PBEsol gives a sheet of HfSSe [C2/m] (1 layer) a computed smallest direct gap of 0.718 eV. LDA gives ordered GaP0.5As0.5 [P3m1, no. 156] a computed smallest direct gap of 0.788 eV. In experiments on GaP0.5As0.5 (alloy, F-43m), the smallest direct gap is 2.04 eV (polycrystal, 1e+17 carriers per cm³, 300 K, electroreflectance). LDA gives the (010) surface of Mg2CdZn2Te5 [Imm2] (6.7 Å film) a computed smallest direct gap of 1.930 eV. PBE predicts that the (001) BaLa2ZrO6 surface [P21/c, no. 14] (thickness t = 12.0 Å) has a computed smallest direct gap of 3.019 eV. PBEsol gives the (110) surface of chalcopyrite MgSiP2 [I-42d] (4.1 Å film) a computed smallest direct gap of 1.510 eV. Experiment gives bulk MgSiP2 (chalcopyrite, I-42d) a band gap of 2.03 eV (298 K, pseudodirect, E perpendicular to c, photoconductivity). HSE06@PBE gives K2ClBr [P4/mmm] a computed smallest direct gap of 5.757 eV. PBE0@PBE predicts that the (001) surface of Al2Ge2O7 [C2/c] (4.6 Å film) has a computed smallest direct gap of 5.883 eV. r2SCAN gives the (110) surface of zinc-blende SiGe [F-43m] (21.8 Å film, hydrogen-capped) a computed smallest direct gap of 1.020 eV.